Q: What does r2SCAN+U give for monoclinic Ca<sub>2</sub>CrTaO<sub>6</sub> (space group P2<sub>1</sub>/c)?
A: The average electron effective mass is 0.93 m₀.

Q: What does r2SCAN meta-GGA give for trigonal YMgAl<sub>4</sub> (space group P-3m1)?
A: The 4d orbital population per Y atom (occupied states) is 2.3, the centre of gravity of the occupied Y 4d states with respect to the Fermi energy is -2.02 eV, the 3p orbital population per Al atom (occupied states) is 2.4 and the centre of gravity of the occupied Al 3p states with respect to the Fermi energy is -3.54 eV.